[rev-vdW-DF2] reaction Rh(C2H4)2(acac)* → Rh(CH3C(O)CHC(CH2)O)(C2H4)2* + H* on Rh(211) precovered with 7.3 CO per nm², 1.78 nm² cell, acac: acetylacetonate (remark: this method missed its lab check on clean surfaces' barriers; it binds differently on the clean surface): TS energy shift, covered minus clean surface, gas-referenced = 1.38 eV
[r2SCAN+rVV10//rev-vdW-DF2] H abstraction from HCOOH* forming COOH* and H* on Ir(211) functionalized with 1.6 acac per nm², 1.82 nm² cell, acac: acetylacetonate (remark: the same calculation in rev-vdW-DF2 missed its lab check on clean surfaces' barriers; the layer has a lower arrangement that the search missed; counts from the reactant's rearranged layer; the top may be too high, as its layer is in a higher form than the reactant's; the search may have missed a lower arrangement of the layer; the clean surface's cell may differ in width; the clean surface's value is doubtful): TS energy shift, covered minus clean surface, gas-referenced = 0.28 eV
[RPBE//rev-vdW-DF2] CoH(PF3)4* → CoH(PF3)3* + PF3* on the (100) face of CoSi, Co/Si-terminated, with 3.8 I nm⁻² preadsorbed, 1.56 nm² surface supercell (remark: the search may have missed a lower arrangement of the layer; the clean surface's value is doubtful): TS energy shift, covered minus clean surface, gas-referenced = 1.46 eV
[rev-vdW-DF2] acac loss from adsorbed Ru(acac)2(CO)2, giving Ru(acac)(CO)2* and acac*, over Ru(0001) at a precoverage of 13.2 Al atoms per nm², 1.59 nm² cell, acac: acetylacetonate (remark: this method missed its lab check on clean surfaces' barriers; the surface itself rearranges; the search may have missed a lower arrangement of the layer; it binds differently on the clean surface; the clean surface's value is doubtful): TS energy shift, covered minus clean surface, gas-referenced = -0.34 eV
[r2SCAN+rVV10//rev-vdW-DF2] Al(CH3)2Cl* → Al(CH3)Cl* + CH3* on acac-precovered (2.5 nm⁻²) Al/Sc-terminated Al3Sc(111), 2.03 nm² cell, acac: acetylacetonate (remark: the same calculation in rev-vdW-DF2 missed its lab check on clean surfaces' barriers; the barrier may be too high, as the path starts above the reactants' lowest state; it binds differently on the clean surface; the clean surface's cell may differ in width): TS energy shift, covered minus clean surface, gas-referenced = 1.08 eV
[optB88-vdW//rev-vdW-DF2] SiH3Cl* ⟶ SiH3* + Cl* on a 9.2 nm⁻² Cl-precovered, Si-terminated TaSi2(10-12) surface, 1.53 nm² surface supercell (remark: the same calculation in rev-vdW-DF2 missed its lab check on clean surfaces' barriers; the layer has a lower arrangement that the search missed; the barrier may be too high, as the path starts above the reactants' lowest state; the surface itself rearranges; counts from the reactant's rearranged layer; the top may be too high, as its layer is in a higher form than the reactant's; may include a further rebuilding of the surface; the layer is metastable; it binds differently on the clean surface): TS energy shift, covered minus clean surface, gas-referenced = 3.10 eV
[r2SCAN+rVV10//rev-vdW-DF2] decomposition of adsorbed SiI2 to adsorbed SiI and adsorbed I on silicon-terminated NbSi2(10-12) with 15.6 preadsorbed silicon atoms per square nanometer, 1.53 nm² surface supercell (remark: the same calculation in rev-vdW-DF2 missed its lab check on clean surfaces' barriers; the layer has a lower arrangement that the search missed; the surface itself rearranges; the layer is metastable; the clean surface's value is doubtful): TS energy shift, covered minus clean surface, gas-referenced = -0.18 eV
[optB88-vdW//rev-vdW-DF2] reaction MoCp2Cl2* → Mo(cyclo[CCHCHCHCH])CpCl2* + H* on Mo(110) precovered with 14.3 Zn per nm², 1.75 nm² surface supercell (remark: the same calculation in rev-vdW-DF2 missed its lab check on clean surfaces' barriers; the barrier may be too high, as the path starts above the reactants' lowest state; it binds differently on the clean surface): TS energy shift, covered minus clean surface, gas-referenced = 2.15 eV
[rev-vdW-DF2] SiH3N(CH3)2(ads) → SiH2N(CH3)2(ads) + H(ads) on Si-terminated RhSi(011), MnP structure with axes b < a < c, at an F precoverage of 10.1 nm⁻², 1.58 nm² surface supercell (remark: this method missed its lab check on clean surfaces' barriers; the layer has a lower arrangement that the search missed; the surface itself rearranges; counts from the reactant's rearranged layer; may include a further rebuilding of the surface; it binds differently on the clean surface): TS energy shift, covered minus clean surface, gas-referenced = 0.92 eV
[rev-vdW-DF2] SiH2I2* scission to SiHI2* + H* on Si-terminated IrSi (011) (axis convention b < a < c) precovered by 8.9 Cl nm⁻², 1.57 nm² surface supercell (remark: this method missed its lab check on clean surfaces' barriers; only an estimate, as no saddle converged; it binds differently on the clean surface): TS energy shift, covered minus clean surface, gas-referenced = 1.22 eV
[RPBE//rev-vdW-DF2] cleavage of SiHCl3* into SiHCl2* and Cl* on NiSi(111) with Ni/Si termination and 6.9 preadsorbed Cl per nm², 1.16 nm² surface supercell (remark: the layer rearranges into a higher form than its reference, and a lower one may exist; the clean surface was searched harder than the layer; it binds differently on the clean surface): TS energy shift, covered minus clean surface, gas-referenced = 1.95 eV
[RPBE//rev-vdW-DF2] decomposition of adsorbed Si2H6 to adsorbed SiH3SiH2 and adsorbed H on silicon-terminated Mo3Si(110) with 8.9 preadsorbed silicon atoms per square nanometer, 1.35 nm² surface supercell (remark: it binds differently on the clean surface): TS energy shift, covered minus clean surface, gas-referenced = 1.33 eV